When a free-standing 2D crystal of Ge2PtSe2Te2 in C2/m, #12 (layer count 2) is calculated with HSE06+D3, the EA is 4.7 eV.
We ran HSEsol on a free-standing 2D crystal of NbTeSeI2 in C2/m, #12 (1-layer) and found that its EA is 3.6 eV.
We ran PBEsol on a (100)-oriented In4GaAsSb4 surface in I-4m2, #119 (9.0 Å thick film) and found that its EA is 4.0 eV.
We ran LDA on a (11-20)-oriented ZnInAsSe surface in R3m, #160 (16.7 Å thick film) and found that its EA is 4.5 eV.
We ran HSE06@PBE on a (10-10) film of CdSe (about 11 Å thick) and found that its EA is 4.3 eV.
When a free-standing 2D crystal of Zr2TiS6 is calculated with LDA, the EA is 5.8 eV.
When a (100)-oriented Pb3CdS4 surface in Imm2, #44 (10.1 Å thick film) is calculated with HSE12+SOC, the EA is 4.1 eV.
When the (100) surface of Cs2CaI4 in I4/mmm (15.1 Å film) is calculated with optPBE-vdW, the EA is 2.2 eV.
We ran rVV10 on a free-standing 2D crystal of VPO5 in P4/nmm, #129 (layer count 2) and found that its EA is 6.3 eV.
When a (11-20)-oriented Ce2N2Se surface in P-3m1, #164 (3.9 Å thick film) is calculated with r²SCAN, the EA is 3.2 eV.
When a (110)-oriented FrAt surface in Pm-3m, #221 (16.5 Å thick film) is calculated with r²SCAN, the EA is 1.9 eV.
We ran r²SCAN on the (100) surface of Pb2AuI7 in P-1 (12.9 Å film) and found that its EA is 5.0 eV.